Computed values

| Compound | Space group | Theory | Result |
|---|---|---|---|
| tetragonal TiMnGa<sub>2</sub> | P4/mmm | LDA | DOS within ~0.4 eV of E<sub>F</sub> 0.679 states/eV per atom; spin polarisation in the vicinity of the Fermi level -2.18 %; largest local magnetic moment (spin contribution) 2.723 Bohr magnetons |
| rhombohedral Ag<sub>5</sub>H<sub>4</sub>F | R-3m | HSE06 | formation enthalpy 0.01 eV/atom |
| rhombohedral Hf<sub>2</sub>CS | R3m | r2SCAN | crystal density 11.21 g/cm³; mean nearest-neighbor separation 2.372 Å; length of lattice vector a 3.360 Å; lattice parameter c 18.22 Å; minimum distance from Hf to any other atom 2.248 Å |
| LiNO2 | Imm2 | revPBE0 | atomic volume 10.8 Å^3/atom |